First-principles data

crystal & space group & case & theory & CBM depth below vacuum [eV] \\
\hline
Mg3Zn3S5Se & Cm & (010) surface, 17.7 Å film & mTASK & 1.58 \\
ZnVO3 & Cmcm & (010) surface, 10.2 Å film & hybrid DFT (HSE06) & 3.85 \\
Cs2NaTiBr6 & Fm-3m & (110) face, 15.4 Å film & hybrid DFT (HSE06) & 3.87 \\
InSbSe3 & - & nanosheet & DFT (r2SCAN) & 4.74 \\